DFT results

[DFT-PBEsol] trigonal HfZrC (P3m1, trigonal): density of states N(E) averaged over approximately E_F ± 0.2 eV = 0.652 states/eV per atom, Fermi velocity averaged over the Fermi surface = 3.071 10⁵ m/s, Voigt–Reuss–Hill shear modulus = 61.46 GPa, modulus of elasticity (Hill average) = 159.5 GPa, second-order elastic constant C11 = 307.5 GPa, second-order elastic constant C12 = 52.91 GPa
[r²SCAN+SOC] hexagonal Sc₆IrSb₂ (P6̄2m, hexagonal), (101̄0) facet, 19.8 Å thick layer: density of states N(E) averaged over approximately E_F ± 0.2 eV = 1.047 states/eV per atom
[DFT-r2SCAN] Nb2MnSi2 (P4/mbm), (100) surface, 9.5 Å film (remark: not the ground state): density of states N(E) averaged over approximately E_F ± 0.2 eV = 0.683 states/eV per atom, electron spin polarization in an energy window around E_F = 1.03 %, max. atomic spin moment m_s = 3.823 μB
[optB86b-vdW] rhombohedral LaPdAuIn (R3m, rhombohedral), (112̄0) facet, 9.4 Å thick layer: density of states N(E) averaged over approximately E_F ± 0.2 eV = 0.642 states/eV per atom
[LDA (VWN)] ScNi5Al4 (P4/mmm), (110) surface, 4.1 Å film (remark: doubtful): density of states N(E) averaged over approximately E_F ± 0.2 eV = 0.566 states/eV per atom
[DFT-r2SCAN] trigonal MgYAl₄ (P3̄m1, trigonal), (101̄0) facet, 4.8 Å thick layer (remark: doubtful): density of states N(E) averaged over approximately E_F ± 0.2 eV = 0.494 states/eV per atom
[DFT-PBEsol] tetragonal Ta₂WSi₂ (P4/mbm, tetragonal): density of states N(E) averaged over approximately E_F ± 0.2 eV = 0.528 states/eV per atom, Voigt–Reuss–Hill shear modulus = 131.8 GPa, modulus of elasticity (Hill average) = 333.9 GPa, second-order elastic constant C11 = 424.5 GPa, second-order elastic constant C12 = 156.4 GPa, second-order elastic constant C13 = 173.2 GPa
[DFT-PBEsol] Ni7GaP2 (I4/mmm), (100) surface, 3.6 Å film: density of states N(E) averaged over approximately E_F ± 0.2 eV = 0.940 states/eV per atom
[DFT (LDA)] orthorhombic Ti₅Sb (Cmmm, orthorhombic), (010) facet, 13.0 Å thick layer: density of states N(E) averaged over approximately E_F ± 0.2 eV = 1.662 states/eV per atom
[DFT-r2SCAN] tetragonal TiIr₂Ga (I4/mmm, tetragonal), (100) facet, 6.1 Å thick layer: density of states N(E) averaged over approximately E_F ± 0.2 eV = 0.837 states/eV per atom
[DFT-r2SCAN] orthorhombic Sc₅AsSe₄ (Immm, orthorhombic), (100) facet, 7.6 Å thick layer: density of states N(E) averaged over approximately E_F ± 0.2 eV = 0.644 states/eV per atom
[DFT-PBEsol] trigonal HgBiAs (P3m1, trigonal), (112̄0) facet, 6.1 Å thick layer: density of states N(E) averaged over approximately E_F ± 0.2 eV = 0.051 states/eV per atom
[DFT-r2SCAN] Co3Pt4Ni2, (100) film, about 8 Å thick (on the ordered crystal's own axes), with Pd for the outermost Pt: density of states N(E) averaged over approximately E_F ± 0.2 eV = 0.859 states/eV per atom, electron spin polarization in an energy window around E_F = -63.25 %, max. atomic spin moment m_s = 2.180 μB
[DFT-HSE06] V2In (I4/mmm), (100) surface, 6.3 Å film: density of states N(E) averaged over approximately E_F ± 0.2 eV = 0.673 states/eV per atom
[r²SCAN+D3(BJ)-ATM] orthorhombic Ti₆CO₂ (Pnnm, orthorhombic), (001) facet, 13.3 Å thick layer: density of states N(E) averaged over approximately E_F ± 0.2 eV = 0.672 states/eV per atom
[DFT-PBEsol] trigonal AgAuCuSn (P3m1, trigonal), (112̄0) facet, 6.3 Å thick layer (remark: doubtful): density of states N(E) averaged over approximately E_F ± 0.2 eV = 0.347 states/eV per atom